Simulation summary

rhombohedral Ni3C, Pd substituting for Ni (Pd_Ni), 1 of 24 replaced by HSE06 -> DOS near E_F (about ±0.4 eV) 0.350 states/eV per atom
trigonal ScHfN (space group #156) by HSE06 -> DOS near E_F (about ±0.4 eV) 0.510 states/eV per atom
rhombohedral La2AuAl6Ge4 (space group #166), neutral antisite Al on the Au sublattice (Al_Au), simulation box of 52 atoms by r2SCAN+D3(BJ)-ATM -> DOS near E_F (about ±0.4 eV) 0.300 states/eV per atom
trigonal LuRhSn (space group #157), neutral antisite Rh on the Sn sublattice (Rh_Sn), simulation box of 27 atoms by r2SCAN+SOC -> DOS near E_F (about ±0.4 eV) 0.537 states/eV per atom
tetragonal W4C3 (space group #139), Si substituting for C (Si_C) (site 2 of 2), 1 of 15 replaced by HSE06 -> DOS near E_F (about ±0.4 eV) 0.325 states/eV per atom
Ga4Al2N5As (space group P3m1), O substituting for N (site 5 of 5), 1 in 15 by optB86b-vdW -> DOS near E_F (about ±0.4 eV) 0.151 states/eV per atom
trigonal SrLaPd2As2 (space group #164), Ba substituting for Sr (Ba_Sr), 1 of 4 replaced by PBEsol -> DOS near E_F (about ±0.4 eV) 0.358 states/eV per atom
monoclinic Hf3CuGa3 (space group #12), Ta substituting for Hf (Ta_Hf) (9-fold site), 16.7% Ta doping by r2SCAN+SOC -> DOS near E_F (about ±0.4 eV) 0.504 states/eV per atom
6R-TaSe2, N substituting for Se (N_Se) (site 3 of 4), 1 of 16 replaced by rVV10 -> DOS near E_F (about ±0.4 eV) 0.557 states/eV per atom
trigonal Mg3RuZn8 (space group #156), Sn substituting for Mg (Sn_Mg) (next to 1 Mg, 3 Ru and 12 Zn), 1 of 9 replaced by HSE06 -> DOS near E_F (about ±0.4 eV) 0.214 states/eV per atom
trigonal Hf3ZrBi2P2 (space group #156) by r2SCAN -> DOS near E_F (about ±0.4 eV) 0.300 states/eV per atom
LaRhAl4Si2 (space group P4/mmm), neutral C interstitial, 32-atom cell by TASK -> DOS near E_F (about ±0.4 eV) 0.221 states/eV per atom
trigonal Ti3NiS6 (space group #163) by r2SCAN+SOC -> DOS near E_F (about ±0.4 eV) 0.445 states/eV per atom
monoclinic Au2Pd3Sn2 (space group #12), Cd substituting for Au (Cd_Au), 1 of 8 replaced by PBEsol -> DOS near E_F (about ±0.4 eV) 0.353 states/eV per atom
orthorhombic ScHfPd4Si2 (space group #38), In substituting for Si (In_Si) (next to 6 Pd and 3 Sc), 1 of 8 replaced by PBEsol -> DOS near E_F (about ±0.4 eV) 0.460 states/eV per atom
tetragonal NiAu3 (space group #139) by LDA -> DOS near E_F (about ±0.4 eV) 0.771 states/eV per atom